First-principles data

- SnGe2Se3 [P-3m1, #164]: MACE-MPA-0 (machine-learned potential) V/N 24.2 Å³ per atom